Calculated properties

When solute Sb atoms in Ta2N (tantalum heminitride) (P-31m) (rich limits set by the pure elements or spontaneous vacancies, ignoring other compounds) is calculated with RPBE on r2SCAN geometries (remark: the same calculation in r2SCAN missed its lab check; this route is in doubt), the activation energy for Ta-vacancy-mediated diffusion at equilibrium under Ta-rich conditions, referenced to the most stable site is 4.96 eV and the activation energy for Ta-vacancy-mediated diffusion at equilibrium under N-rich conditions, referenced to the most stable site is 3.79 eV.
We ran RPBE on r2SCAN geometries on solute Ir atoms in TaN (tantalum(III) nitride) (P-62m) (rich limits set by the pure elements or spontaneous vacancies, ignoring other compounds) (remark: the same calculation in r2SCAN missed its lab check; may not be converged with the cell's size; this route is in doubt) and found that its activation energy for Ta-vacancy-mediated diffusion at equilibrium under Ta-rich conditions, referenced to the most stable site is 5.28 eV and its activation energy for Ta-vacancy-mediated diffusion at equilibrium under N-rich conditions, referenced to the most stable site is 3.31 eV.